DFT (PBEsol) predicts that In4P2AsSb [R3m] (remark: doubtful: the cell is unstable against strain in DFT) has a C$_{11}$ of 67.08 GPa, a C$_{12}$ of 66.39 GPa, a C$_{13}$ of 32.23 GPa, a C$_{33}$ of 103.8 GPa and a C$_{44}$ of 22.77 GPa. MACE-MPA-0 (machine-learned potential) gives W4Ta3 [I4mm] a C$_{11}$ of 322.5 GPa, a C$_{12}$ of 202.8 GPa, a C$_{13}$ of 159.2 GPa, a C$_{33}$ of 376.6 GPa and a C$_{44}$ of 24.95 GPa. PET-MAD-S 1.6 (machine-learned potential) gives RbWP2F [P4/mmm] a C$_{11}$ of 441.9 GPa, a C$_{12}$ of -70.55 GPa, a C$_{13}$ of 59.05 GPa, a C$_{33}$ of 108.2 GPa and a C$_{44}$ of 50.37 GPa. MACE-MPA-0 (machine-learned potential) predicts that Cu$_2$AuAl [Fm$\bar{3}$m] (remark: doubtful: the cell is unstable against strain in DFT) has a C$_{11}$ of 121.5 GPa, a C$_{12}$ of 144.4 GPa and a C$_{44}$ of 60.26 GPa. SevenNet-l3i5 (machine-learned potential) predicts that Ti$_2$TaRu$_3$ [P4/mmm] has a C$_{11}$ of 300.8 GPa, a C$_{12}$ of 198.9 GPa, a C$_{13}$ of 213.0 GPa, a C$_{33}$ of 298.9 GPa and a C$_{44}$ of -27.19 GPa. MACE-MPA-0 (machine-learned potential) gives La$_2$MoSbTe$_2$ [P$\bar{4}$m2] a C$_{11}$ of 68.68 GPa, a C$_{12}$ of 47.49 GPa, a C$_{13}$ of 31.65 GPa, a C$_{33}$ of 67.87 GPa and a C$_{44}$ of -5.69 GPa. EAM (force field) predicts that PtCu3Al4 [P4/mmm] (remark: doubtful: it relaxed to a cell whose proportions differ from the given one's by over 8%) has a C$_{11}$ of 62.40 GPa, a C$_{12}$ of 96.78 GPa, a C$_{13}$ of 86.67 GPa, a C$_{33}$ of 178.1 GPa and a C$_{44}$ of 41.72 GPa. PET-OMAD-S (machine-learned potential) gives CdBi$_2$ [P6/mmm] (lattice fixed to that of TlBi$_2$) a C$_{11}$ of 49.63 GPa, a C$_{12}$ of 51.41 GPa, a C$_{13}$ of 15.48 GPa, a C$_{33}$ of 79.90 GPa and a C$_{44}$ of 4.92 GPa. MACE-MPA-0 (machine-learned potential) gives Ga2O2Se [I4/mmm] (remark: doubtful: the cell is unstable against strain in DFT) a C$_{11}$ of 185.4 GPa, a C$_{12}$ of 143.4 GPa, a C$_{13}$ of -3.68 GPa, a C$_{33}$ of 96.24 GPa and a C$_{44}$ of -40.60 GPa. MACE-MPA-0 (machine-learned potential) gives Sr$_2$TiRuO$_6$ [I4/m] a C$_{11}$ of 236.1 GPa, a C$_{12}$ of 107.1 GPa, a C$_{13}$ of 117.5 GPa, a C$_{33}$ of 257.6 GPa and a C$_{44}$ of -150.1 GPa. PET-OMAD-S (machine-learned potential) predicts that ordered Ge$_{0.5}$Sn$_{0.5}$O$_2$ [P$\bar{4}$m2] (remark: doubtful: the cell is unstable against strain in DFT) has a C$_{11}$ of 227.2 GPa, a C$_{12}$ of 292.2 GPa, a C$_{13}$ of 89.20 GPa, a C$_{33}$ of 153.4 GPa and a C$_{44}$ of -36.86 GPa. PET-OMat-S (machine-learned potential) predicts that MoCoAl$_4$ [R$\bar{3}$m] (remark: doubtful: it relaxed to a cell whose proportions differ from the given one's by over 8%) has a C$_{11}$ of 100.9 GPa, a C$_{12}$ of 105.0 GPa, a C$_{13}$ of 112.4 GPa, a C$_{33}$ of 165.5 GPa and a C$_{44}$ of 105.5 GPa. PET-OMAD-S (machine-learned potential) predicts that LiHg$_2$Al$_2$ [P4/nmm] has a C$_{11}$ of -7.80 GPa, a C$_{12}$ of 114.9 GPa, a C$_{13}$ of 45.62 GPa, a C$_{33}$ of 110.7 GPa and a C$_{44}$ of 12.95 GPa. PET-OMAD-S (machine-learned potential) predicts that NaHgP [P6$_3$mc] (lattice fixed to that of NaSnP) has a C$_{11}$ of -35.61 GPa, a C$_{12}$ of -26.05 GPa, a C$_{13}$ of 24.53 GPa, a C$_{33}$ of 2.43 GPa and a C$_{44}$ of -0.98 GPa. MACE-MPA-0 (machine-learned potential) gives MnPtTe$_2$ [P$\bar{3}$m1] a C$_{11}$ of 70.41 GPa, a C$_{12}$ of 55.79 GPa, a C$_{13}$ of 44.77 GPa, a C$_{33}$ of 114.6 GPa and a C$_{44}$ of 6.08 GPa. GFN1-xTB (tight binding) gives beta-Ti (remark: doubtful: the cell is unstable against strain in DFT) a C$_{11}$ of 107.0 GPa, a C$_{12}$ of 152.6 GPa and a C$_{44}$ of 93.71 GPa. DFT (PBEsol) gives Ge$_5$HfN$_8$ [I$\bar{4}$] (remark: doubtful: the cell is unstable against strain in DFT) a C$_{11}$ of 74.57 GPa, a C$_{12}$ of 319.0 GPa, a C$_{13}$ of 138.6 GPa, a C$_{33}$ of 191.9 GPa and a C$_{44}$ of 102.0 GPa. PET-OMat-S (machine-learned potential) predicts that CoCu$_2$Ga [P4mm] has a C$_{11}$ of 147.7 GPa, a C$_{12}$ of 154.4 GPa, a C$_{13}$ of 132.8 GPa, a C$_{33}$ of 183.0 GPa and a C$_{44}$ of 82.62 GPa. PET-OMat-S (machine-learned potential) gives ordered PdGe$_{0.25}$Si$_{0.75}$ [R3] a C$_{11}$ of 179.6 GPa, a C$_{12}$ of 112.8 GPa, a C$_{13}$ of 113.5 GPa, a C$_{33}$ of 147.5 GPa and a C$_{44}$ of -0.01 GPa. PET-OMat-S (machine-learned potential) gives CdAg2Sn [F-43m] a C$_{11}$ of 42.06 GPa, a C$_{12}$ of 66.16 GPa and a C$_{44}$ of 10.64 GPa. revPBE gives Bi3AlN4 [P-43m] (remark: doubtful: the cell is unstable against strain in DFT) a C$_{11}$ of 101.0 GPa, a C$_{12}$ of 85.79 GPa and a C$_{44}$ of -59.67 GPa. DFT (PBE) predicts that In$_4$N$_3$Sb [P3m1] (remark: doubtful: the cell is unstable against strain in DFT) has a C$_{11}$ of 119.3 GPa, a C$_{12}$ of 54.30 GPa, a C$_{13}$ of 13.80 GPa, a C$_{33}$ of 32.02 GPa and a C$_{44}$ of -18.51 GPa. PET-OMAD-S+D3(BJ) (machine-learned potential) gives PbSnP2 [R3m] a C$_{11}$ of 71.68 GPa, a C$_{12}$ of 21.16 GPa, a C$_{13}$ of 9.88 GPa, a C$_{33}$ of 49.29 GPa and a C$_{44}$ of -13.47 GPa. PET-OMAD-S (machine-learned potential) predicts that Cd$_2$LiGe [F$\bar{4}$3m] has a C$_{11}$ of 48.17 GPa, a C$_{12}$ of 57.80 GPa and a C$_{44}$ of 8.40 GPa. PET-OMAD-S (machine-learned potential) gives Cu$_6$InAuS$_4$ [R$\bar{3}$] a C$_{11}$ of 91.67 GPa, a C$_{12}$ of 59.13 GPa, a C$_{13}$ of 45.83 GPa, a C$_{33}$ of 57.30 GPa and a C$_{44}$ of 0.17 GPa. rev-vdW-DF2 gives TeBr$_2$ [P4$_2$/mnm] a C$_{11}$ of 10.36 GPa, a C$_{12}$ of 11.65 GPa, a C$_{13}$ of 3.02 GPa, a C$_{33}$ of 34.18 GPa and a C$_{44}$ of -2.08 GPa. PET-OMat-S (machine-learned potential) predicts that AgCrSSe [R3m] has a C$_{11}$ of 109.4 GPa, a C$_{12}$ of 48.08 GPa, a C$_{13}$ of 49.64 GPa, a C$_{33}$ of 89.94 GPa and a C$_{44}$ of -12.71 GPa. PET-MAD-S 1.6 (machine-learned potential) gives TiC [P6$_3$mc] (remark: doubtful: the cell is unstable against strain in DFT) a C$_{11}$ of 230.2 GPa, a C$_{12}$ of 244.5 GPa, a C$_{13}$ of 53.82 GPa, a C$_{33}$ of 266.6 GPa and a C$_{44}$ of 86.85 GPa. MACE-MPA-0+D3(BJ) (machine-learned potential) gives Mg$_2$PBr [P$\bar{6}$m2] a C$_{11}$ of 54.24 GPa, a C$_{12}$ of 55.43 GPa, a C$_{13}$ of 28.39 GPa, a C$_{33}$ of 104.8 GPa and a C$_{44}$ of 22.26 GPa. r2SCAN+rVV10 gives PbHgI$_4$ [R$\bar{3}$m] (remark: doubtful: the cell is unstable against strain in DFT) a C$_{11}$ of 13.63 GPa, a C$_{12}$ of 33.05 GPa, a C$_{13}$ of 9.41 GPa, a C$_{33}$ of 21.49 GPa and a C$_{44}$ of -0.59 GPa. PET-OMat-S (machine-learned potential) gives Y2O3 [P-3m1] (on the lattice of Gd2O3) a C$_{11}$ of 191.2 GPa, a C$_{12}$ of 97.94 GPa, a C$_{13}$ of 70.99 GPa, a C$_{33}$ of 134.6 GPa and a C$_{44}$ of 58.97 GPa. MACE-MPA-0 (machine-learned potential) predicts that ZnSiTe3 [R3c] has a C$_{11}$ of 50.76 GPa, a C$_{12}$ of 55.58 GPa, a C$_{13}$ of 34.38 GPa, a C$_{33}$ of 62.63 GPa and a C$_{44}$ of -5.50 GPa.